Calculated properties

Q: What does r2SCAN meta-GGA give for LaZnO2 (space group P-1)?
A: The D_calc is 6.51 g cm⁻³, the energy relative to competing phases is 105 meV atom⁻¹, the cohesive energy is 5.38 eV per atom and the density of states at the Fermi level is 0.06 per eV per atom.

Task: estimate the r2SCAN+rVV10 result for Ga2Ge3Bi5 (space group P1).
Answer: E_form 0.1 eV per atom